[rev-vdW-DF2] a 6-atom Re cluster on monolayer 1T-PtSe2, lowest form found, unreacted with the surface (remark: the same calculation in r2SCAN+rVV10 missed its lab check; rests on an intact structure that is metastable against reacting with the surface): Eb = [n E_adatom/slab − E_cluster/slab − (n − 1) E_slab]/n = 2.87 eV, adatom detachment energy (one atom, final state an isolated adatom) = 5.08 eV, E_form per atom (vs. bulk metal) = 2.71 eV, energy released per atom on forming the adsorbed cluster from free gas-phase atoms (positive if exothermic) = 5.38 eV
[HSE06+D3(BJ)//r²SCAN+rVV10] Pt_6 on hydroxylated m-HfO2(-111) (2.3 terminal and 2.3 bridging OH groups per nm²), lowest-energy structure found, unreacted with the surface (remark: the same calculation in r2SCAN+rVV10 missed its lab check; rests on an intact structure that is metastable against reacting with the surface): Eb = [n E_adatom/slab − E_cluster/slab − (n − 1) E_slab]/n = 0.40 eV, energy released per atom on forming the adsorbed cluster from free gas-phase atoms (positive if exothermic) = 3.92 eV, binding energy relative to separate adsorbed clusters of 4 and 2 atoms (positive if bound) = 1.89 eV